First-principles data

Q: What does r²SCAN+rVV10 give for the (001) face of monoclinic WO3 in P21/c, No. 14?
A: The ionization potential is 8.2 eV.

Q: What does r²SCAN+rVV10 give for the (010) face of CsDyCdSe3 in Cmcm, No. 63 (remark: 4f levels left out)?
A: The ionization potential is 3.1 eV.

Q: What does r²SCAN give for the (110) face of Lu2UO6 in Immm, No. 71?
A: The ionization potential is 6.6 eV.

Q: What does r²SCAN give for the (11-20) face of CdGa4Sb4Se in R3m, No. 160?
A: The ionization potential is 4.9 eV.

Q: What does r²SCAN+U+rVV10 give for the (01-12) face of Mg2Sc2Ti2O9 in P-3c1, No. 165?
A: The ionization potential is 5.7 eV.

Q: What does r²SCAN+rVV10 give for the (10-10) face of K2Ga4O7 in P-31m, No. 162?
A: The ionization potential is 5.2 eV.

Task: estimate the r²SCAN+rVV10 result for the (001) face of ZnGa(HPO4)(PO4)·2H2O in P21, No. 4.
Answer: ionization potential 8.2 eV

Task: estimate the r²SCAN+rVV10 result for the (110) surface of Tl3AgTe2 in P21/c.
Answer: ionization potential 4.5 eV

Q: What does r²SCAN+rVV10 give for the (110) face of As4S4 in C2/c, No. 15?
A: The ionization potential is 5.8 eV.

Task: estimate the r²SCAN+U result for the (111) face of In3VO6 in Ia-3, No. 206.
Answer: ionization potential 4.8 eV

Q: What does r²SCAN+rVV10 give for the (110) face of AgPS in I-4, No. 82?
A: The ionization potential is 5.9 eV.

Q: What does r²SCAN give for the (10-1) face of Sr2GeO4 in P21/c, No. 14?
A: The ionization potential is 5.8 eV.

Task: estimate the r²SCAN result for the (001) surface of Hf(CN2)2 in Pbcn.
Answer: ionization potential 6.3 eV

Q: What does r²SCAN give for the (010) face of CuCd2AlS4 in Cm, No. 8?
A: The ionization potential is 5.1 eV.

Task: estimate the r²SCAN result for the (10-14) surface of Y2CS in R-3m.
Answer: ionization potential 3.7 eV

Q: What does r²SCAN+rVV10 give for the (110) face of chalcopyrite AgAlSe2 in I-42d, No. 122?
A: The ionization potential is 6.1 eV.